Computed values

PbCd2SSe2 (P-3m1), ε_biax = +1.2% in the (0001) plane
functional: DFT (PBE)
energy relative to the unstrained structure: 1.947 meV per atom
mean in-plane normal stress in the tension-positive convention: 1.047 GPa

CsRbMnHgF6 (P42/mmc)
functional: MACE-MPA-0+D3(BJ) (machine-learned potential)
Hill-averaged shear modulus G_H: 25.81 GPa
Young's modulus E in the Hill approximation: 68.09 GPa
Γ-point frequency of the computational cell's topmost phonon branch: 446.7 1/cm
energy relative to the ordered F-43m structure: -1.691 meV per atom
Poisson's ratio ν_H in the Hill approximation: 0.319
speed of sound (longitudinal, polycrystalline): 4.209 km s⁻¹